Simulation summary

PBEsol gives NiAs-type VP (P63/mmc, No. 194) a formation energy of -0.93 eV/atom. In the lab, it shows a formation enthalpy of -255.2 kJ/mol, or -1.322 eV/atom (298 K). PET-OMat-S+D3(BJ) (machine-learned potential) predicts that YPS4 (I-4, No. 82) has a formation energy of -1.03 eV/atom. PBEsol gives indium gold copper antimonide (InAuCuSb) (P3m1, No. 156) a formation energy of -0.12 eV/atom. PBEsol predicts that the Ti-Al-Ru compound TiAlRu2 (P4/mmm, No. 123) has a formation energy of -0.73 eV/atom.